compound & symmetry & theory & crystal cohesive energy [eV atom⁻¹] & experimental value \\
\hline
thallium mercury sulfide (Tl$_{2}$Hg$_{3}$S$_{4}$) & C2/c, monoclinic & DFT (r2SCAN) & 2.23 & - \\
rock-salt ZrC & Fm-3m & DFT (r2SCAN) & 7.65 & cohesive energy = 1530 kJ/mol (B1) \\